- amorphous HfO2 film surface with an areal OH density of 6.7/nm², reaction [C8H17S]* + Hf(NMe2)4 → NMe2* + [C8H17S]Hf(NMe2)3 (Hf(NMe2)4 = tetrakis(dimethylamido)hafnium) at a full inhibitor layer of 1-octanethiol (bound by OctSH + OH* → C8H17S* + H2O; 4.2 per nm²), 1.19 nm² supercell, gas pressure 10 Pa: transition-state theory on optB88-vdW//r2SCAN+rVV10 (remark: not checked against measurements; a higher saddle may lie on the way; from a constrained structure, not a true saddle; one patch of a glass that a learned potential made; the separated products may be too high; with estimated vibrations) log10 of the net rate per site in s⁻¹, ignoring competing reactions (150 °C) -34.3, log10 of the net rate per site in s⁻¹, ignoring competing reactions (250 °C) -29.2, log10 of the net rate per site in s⁻¹, ignoring competing reactions (350 °C) -25.8